[r2SCAN] Hf2CoIn in P4/mmm: magnetic moment per atom = 0.34 μB/atom
[rev-vdW-DF2] 1T-MnTe2: magnetic moment per atom = 0.94 μB/atom